OsAs4 (C2221, No. 20) was studied in PBEsol, where its bulk modulus B0 equals 131 GPa.

L12 MnPt3 was studied in PBEsol (remark: without LO-TO splitting), where its highest phonon wavenumber at q = 0 (without LO–TO splitting) equals 210 cm-1.